Calculated properties

amorphous In-Ga-Zn oxide (In:Ga:Zn = 1:1:2), Zn atom (bonded to 4 O; 2.31 Å from the defect) at an O vacancy holding two H (charge +2; as one H on metal and a hydroxyl; the missing O was bonded to 3 In and 1 Zn; nearest metals Zn at 1.9 Å, In at 2.0 Å, In at 2.3 Å, In at 2.9 Å and Zn at 3.7 Å) by LAK on r2SCAN geometries (remark: such values missed their lab check; a learned potential made the glass) => ⁶⁷Zn quadrupole coupling C_Q (eQV_zz/h) -16.6 MHz
non-crystalline In–Ga–Zn oxide with [In]:[Ga]:[Zn] = 1:1:4, Zn atom (bonded to 4 O; 3.76 Å from the defect) at an O vacancy holding two H (charge +2; as one H on metal and a hydroxyl; the missing O was bonded to 4 Zn; nearest metals Zn at 2.0 Å, Zn at 2.3 Å, Zn at 2.3 Å, Zn at 2.3 Å and Zn at 3.5 Å) by LAK on r2SCAN geometries (remark: such values missed their lab check; a learned potential made the glass) => ⁶⁷Zn quadrupole coupling C_Q (eQV_zz/h) -11.6 MHz
non-crystalline In–Ga–Zn oxide with [In]:[Ga]:[Zn] = 1:3:6, Zn atom (neighbours O at 1.83, 1.85 and 1.91 Å; nearest metal Zn at 3.07 Å; 2.56 Å from the defect) at an O vacancy (charge +2; the missing O was bonded to 1 Ga and 3 Zn; nearest metals Zn at 2.2 Å, Ga at 2.5 Å, Zn at 2.6 Å, Zn at 2.7 Å and Zn at 3.4 Å) by LAK on r2SCAN geometries (remark: such values missed their lab check; a learned potential made the glass) => ⁶⁷Zn quadrupole coupling C_Q (eQV_zz/h) 58.3 MHz, electric-field-gradient (EFG) asymmetry η 0.35
InGaZnO4 with an amorphous structure, Zn atom (bonded to 4 O; 3.23 Å from the defect) at interstitial H (charge +1; as a hydroxyl; nearest metals Zn at 2.5 Å, Zn at 2.5 Å, In at 2.6 Å, Zn at 2.7 Å and Ga at 3.1 Å) by HSE06 on r2SCAN geometries (remark: such values missed their lab check; a learned potential made the glass; includes a lasting rearrangement of the glass) => ⁶⁷Zn quadrupole coupling C_Q (eQV_zz/h) 17.4 MHz